Simulation summary

| compound | system | theory | remark | result |
|---|---|---|---|---|
| α-cristobalite SiO₂(101) surface with 4.9 single silanol groups per nm² | Sn atom (bonded to 4 F, and to 2 O of the surface) of intact adsorbed SnF4, coverage 0.61 per nm² | HSE06 ΔSCF on r2SCAN+rVV10 geometries | not checked against measurements | Sn 3d5/2 core-level shift with respect to Sn bound to 4 F atoms in gaseous SnF₄ -2.17 eV |
| clean Ru(0001) surface | Sn atom (bonded to 4 N, and to 2 Ru of the surface) of intact adsorbed Sn(NMe2)4, coverage 0.99 per nm² | RPBE ΔSCF on r2SCAN+rVV10 geometries | not checked against measurements; partly dissociated, with a bond stretched by over 18%; at best metastable, as a reacted form is lower | core-level Sn 3d5/2 binding-energy shift (relative to Sn bonded to 4 N in gaseous Sn(NMe2)4, after adding the adsorbate-free surface's work function) -1.34 eV |